When tetragonal Ca$_{3}$Zn$_{2}$Ga in P4/mmm, no. 123 (biaxially strained by +1% in the (100) plane, cell otherwise fixed) is calculated with HSE06, the lowest optical phonon at the zone centre (negative if imaginary) is 77.89 cm⁻¹.
When hexagonal molybdenum monophosphide (+4.5% shear deformation between [0001] and [11$\bar{2}$0]) is calculated with HSE12s, the lowest optical phonon at the zone centre (negative if imaginary) is 383.7 cm⁻¹.
When RbCsHg2As2 in P-3m1 is calculated with PBEsol, the lowest optical phonon at the zone centre (negative if imaginary) is 30.09 cm⁻¹.
We ran PBEsol on Sn2Si3C3 in Pm (+1% biaxial strain in the (100) plane) and found that its lowest optical phonon at the zone centre (negative if imaginary) is 72.75 cm⁻¹.
When cubic CdLa$_{3}$O in Pm$\bar{3}$m, no. 221 is calculated with PBEsol, the lowest optical phonon at the zone centre (negative if imaginary) is 68.76 cm⁻¹.
When tetragonal ScZrRuCu in P4mm, no. 99 is calculated with PBEsol, the lowest optical phonon at the zone centre (negative if imaginary) is 125.1 cm⁻¹, the resistivity from phonons at 300 K (in the basal plane) is 27.56 μΩ cm, the resistivity from phonons at 300 K (along c) is 25.32 μΩ cm, the electron-phonon coupling constant λ is 0.567 and the electrons' mean free path at 300 K is 4.341 nm.
We ran HSE06+D3(BJ) on trigonal Sn$_{3}$S$_{5}$Se in P31m, no. 157 (under biaxial strain of -1.5% in the (0001) plane) and found that its lowest optical phonon at the zone centre (negative if imaginary) is 67.47 cm⁻¹.
When cubic CaYIr$_{4}$ in F$\bar{4}$3m, no. 216 (under biaxial strain of +2% in the (001) plane) is calculated with PET-OMat-S (machine-learned potential), the lowest optical phonon at the zone centre (negative if imaginary) is 37.52 cm⁻¹.
We ran HSE06+D3 on monoclinic ZnAsS$_{3}$ in C2/m, no. 12 (under biaxial strain of +1.5% in the (001) plane) and found that its lowest optical phonon at the zone centre (negative if imaginary) is 49.48 cm⁻¹.
We ran BEEF-vdW on trigonal InGaSe$_{2}$ in P3m1, no. 156 and found that its lowest optical phonon at the zone centre (negative if imaginary) is 16.74 cm⁻¹.
We ran GAM on triclinic ZnPbSn$_{2}$P$_{3}$Sb in P1, no. 1 (under biaxial strain of -1% in the (100) plane) and found that its lowest optical phonon at the zone centre (negative if imaginary) is 54.42 cm⁻¹.
We ran r²SCAN on rhombohedral SrBi$_{2}$Sc$_{2}$O$_{7}$ in R32, no. 155 and found that its lowest optical phonon at the zone centre (negative if imaginary) is -31.91 cm⁻¹, its mean electronic relative permittivity is 3.577, its long-wavelength refractive index (mean over directions) is 1.891 and its birefringence (extraordinary less ordinary index) is -0.136.